Simulation summary

Experimentally, SeO2 (selenolite, tetragonal, P42/mbc) has a density of 4.161 g/cm³ (299 K, X-ray diffraction). SeO2 [Pbcm] was studied in r²SCAN+rVV10, where its theoretical density equals 4.40 g/cm^3 and its cohesive energy (E_coh) equals 3.52 eV per atom.
Al4SrLi2 [#166] was studied in phonons alone in r²SCAN, at 300 K, where its electron mean free path λ at 300 K (r2SCAN) equals 6.1 nm.